Calculated properties

transition-state theory on r2SCAN+rVV10 gives a single Ge adatom on bare α-quartz SiO2(0001), closed by siloxane bridges (remark: this method missed its lab check on barriers; the search for paths was incomplete; a saddle lies slightly off the traced path; the prefactor is assumed, and may be tenfold off) a rate per path of hopping in the second easiest direction (25 °C) of 1.6e+09 s⁻¹, a rate per path of hopping in the second easiest direction (100 °C) of 7.1e+09 s⁻¹, a rate per path of hopping in the second easiest direction (250 °C) of 3.9e+10 s⁻¹ and a rate per path of hopping in the second easiest direction (400 °C) of 9.9e+10 s⁻¹.
transition-state theory on PBEsol with r2SCAN+rVV10's prefactor predicts that an isolated Pt adatom on Ag(110) (remark: the same calculation in r2SCAN+rVV10 missed its lab check on barriers; the adatom is metastable, as it's lower once it enters or rearranges the surface) has a rate per path of hopping in the second easiest direction (25 °C) of 1.5e-22 s⁻¹, a rate per path of hopping in the second easiest direction (100 °C) of 1e-15 s⁻¹, a rate per path of hopping in the second easiest direction (250 °C) of 6.9e-08 s⁻¹ and a rate per path of hopping in the second easiest direction (400 °C) of 0.0015 s⁻¹.
transition-state theory on PBEsol with r2SCAN+rVV10's prefactor gives a single Mn adatom on bare GaAs(110) (remark: the same calculation in r2SCAN+rVV10 missed its lab check on barriers) a rate per path of hopping in the second easiest direction (25 °C) of 2.7e-08 s⁻¹, a rate per path of hopping in the second easiest direction (100 °C) of 0.00029 s⁻¹, a rate per path of hopping in the second easiest direction (250 °C) of 11 s⁻¹ and a rate per path of hopping in the second easiest direction (400 °C) of 4000 s⁻¹.
transition-state theory on HSE06//r2SCAN+rVV10 with r2SCAN+rVV10's prefactor gives a single aluminum atom supported on bare m-ZrO₂(-111) (remark: the same calculation in r2SCAN+rVV10 missed its lab check on barriers) a rate per path of hopping in the second easiest direction (25 °C) of 3.8e-06 s⁻¹, a rate per path of hopping in the second easiest direction (100 °C) of 0.020 s⁻¹, a rate per path of hopping in the second easiest direction (250 °C) of 350 s⁻¹ and a rate per path of hopping in the second easiest direction (400 °C) of 79000 s⁻¹.
transition-state theory on PBEsol with r2SCAN+rVV10's prefactor gives an isolated V adatom on W(100) (remark: the same calculation in r2SCAN+rVV10 missed its lab check on barriers) a rate per path of hopping in the second easiest direction (25 °C) of 2e-21 s⁻¹, a rate per path of hopping in the second easiest direction (100 °C) of 1.2e-14 s⁻¹, a rate per path of hopping in the second easiest direction (250 °C) of 6.7e-07 s⁻¹ and a rate per path of hopping in the second easiest direction (400 °C) of 0.013 s⁻¹.